Computed values

Sr₂MgPd₄Bi₃ (space group P4̄m2)
functional: r2SCAN+rVV10
dNN(Pd–Bi): 2.69 Å
dNN(Mg–Pd): 2.72 Å
dNN(Sr–Bi): 3.51 Å